Q: What does r2SCAN with HSE06 band edges give for Ti replacing Al in CaAl₂SiO₆ [Cc] (site 4a at 0.3 0.4 0.97) (remark: further charges may be stable)?
A: The N_unpaired (q = +1) is 0.00, the N_unpaired (q = 0) is 1 and the N_unpaired (q = -2) is 1.

Q: What does r2SCAN with HSE06 band edges give for Hf replacing La in La₂Zr₂O₇ [C2/m]?
A: The N_unpaired (q = +1) is 0.00, the N_unpaired (q = 0) is 1 and the N_unpaired (q = -1) is 0.00.

Task: estimate the r2SCAN+rVV10 with HSE06 band edges result for a Zn-on-Te antisite defect in MgZnTe₂ [P-4m2].
Answer: N_unpaired (q = +2) 0.00, N_unpaired (q = +1) 1, N_unpaired (q = 0) 0.00, N_unpaired (q = -1) 1 and N_unpaired (q = -2) 0.00

Task: estimate the r2SCAN+rVV10 with HSE06 band edges result for a missing Se atom in 2H-WSe₂.
Answer: N_unpaired (q = 0) 0.00 and N_unpaired (q = -1) 1

Q: What does r2SCAN+rVV10 with HSE06 band edges give for a Te-on-Se antisite defect in Mg₂TeSe [I-42d]?
A: The N_unpaired (q = +1) is 1 and the N_unpaired (q = 0) is 0.00.

Task: estimate the r2SCAN with HSE06 band edges result for vanadium replacing Ta in AgTaS₃ [Cmcm].
Answer: N_unpaired (q = 0) 0.00 and N_unpaired (q = -1) 1

Task: estimate the r2SCAN with HSE06 band edges result for N replacing O in La₃YO₆ [Ia-3].
Answer: N_unpaired (q = +3) 0.00, N_unpaired (q = +2) 1, N_unpaired (q = 0) 1 and N_unpaired (q = -1) 0.00

Task: estimate the r2SCAN with HSE06 band edges result for F replacing S in skutterudite Co₂Ge₃S₃ (site 18f at 0.02 0.84 0.83) (remark: further charges may be stable).
Answer: N_unpaired (q = +1) 0.00 and N_unpaired (q = 0) 1

Task: estimate the r2SCAN with HSE06 band edges result for Ti replacing Ta in Sr₂GaTaO₆ [I4/m].
Answer: N_unpaired (q = +1) 0.00, N_unpaired (q = 0) 1, N_unpaired (q = -1) 0.00 and N_unpaired (q = -2) 1

Task: estimate the r2SCAN+rVV10 with HSE06 band edges result for O replacing S in Cs₂Ni₃S₄ [P6₃/mmc] (site 4e at 0 0 0.15).
Answer: N_unpaired (q = +1) 1 and N_unpaired (q = 0) 0.00

Q: What does r2SCAN+rVV10 with HSE06 band edges give for As replacing Se in zinc-blende MgSe?
A: The N_unpaired (q = +3) is 0.00, the N_unpaired (q = +2) is 1, the N_unpaired (q = 0) is 1 and the N_unpaired (q = -1) is 0.00.

Q: What does r2SCAN with HSE06 band edges give for Al replacing Hf in RbHfF₅ [Cmce]?
A: The N_unpaired (q = +2) is 1, the N_unpaired (q = 0) is 1 and the N_unpaired (q = -1) is 0.00.

Q: What does r2SCAN with HSE06 band edges give for Hg vacancy in Cu2HgSiTe2S2 [C2] (remark: further charges may be stable)?
A: The N_unpaired (q = -1) is 1 and the N_unpaired (q = -2) is 0.00.

Task: estimate the r2SCAN with HSE06 band edges result for O vacancy in Mg4Nb2O9 [P-3c1] (site 6f at 0.29 0 0.25) (remark: further charges may be stable).
Answer: N_unpaired (q = +2) 0.00, N_unpaired (q = +1) 1 and N_unpaired (q = 0) 0.00

Task: estimate the r2SCAN with HSE06 band edges result for F replacing O in AgZnVO₄ [I-4].
Answer: N_unpaired (q = +1) 0.00, N_unpaired (q = 0) 1 and N_unpaired (q = -1) 0.00

Q: What does r2SCAN with HSE06 band edges give for F replacing O in Sr₃GeO₅ [P4/ncc] (site 4c at 0.25 0.25 0.21)?
A: The N_unpaired (q = +1) is 0.00, the N_unpaired (q = 0) is 1 and the N_unpaired (q = -1) is 0.00.

Task: estimate the r2SCAN with HSE06 band edges result for K on Ba's site in Ba2LaTaO6 [P21/c].
Answer: N_unpaired (q = +1) 0.00, N_unpaired (q = 0) 1 and N_unpaired (q = -1) 0.00

Task: estimate the r2SCAN with HSE06 band edges result for Mg replacing Y in CaY₂S₄ [Pnma] (site 4c at 0.39 0.25 0.92) (remark: further charges may be stable).
Answer: N_unpaired (q = 0) 1 and N_unpaired (q = -1) 0.00

Q: What does r2SCAN with HSE06 band edges give for vanadium replacing Zr in K₂ZrSi₃O₉ [P6₃/m]?
A: The N_unpaired (q = +1) is 0.00, the N_unpaired (q = 0) is 1, the N_unpaired (q = -1) is 2 and the N_unpaired (q = -2) is 3.

Q: What does r2SCAN with HSE06 band edges give for Ni replacing Sr in cubic SrTiO₃ (remark: The perfect crystal gains by a distortion that a defect or a carrier set off in another calculation, so it is probably unstable at 0 K, and these numbers are for the undistorted form)?
A: The N_unpaired (q = +2) is 0.00, the N_unpaired (q = +1) is 1 and the N_unpaired (q = -1) is 1.

Task: estimate the r2SCAN+rVV10 with HSE06 band edges result for the Cd self-interstitial in CdZnTe₂ [Cm].
Answer: N_unpaired (q = +2) 0.00, N_unpaired (q = +1) 1 and N_unpaired (q = 0) 0.00

Q: What does r2SCAN with HSE06 band edges give for Mg replacing Al in orthorhombic Al₂Mo₃O₁₂?
A: The N_unpaired (q = +1) is 0.00, the N_unpaired (q = 0) is 1 and the N_unpaired (q = -1) is 0.00.

Q: What does r2SCAN with HSE06 band edges give for Br on S's site in FePS [P21/c]?
A: The N_unpaired (q = +1) is 0.00 and the N_unpaired (q = 0) is 1.

Q: What does r2SCAN with HSE06 band edges give for a Na-on-Rb antisite defect in Rb₂Na₃ReO₆ [C2/m]?
A: The N_unpaired (q = +2) is 0.00, the N_unpaired (q = +1) is 1 and the N_unpaired (q = 0) is 0.00.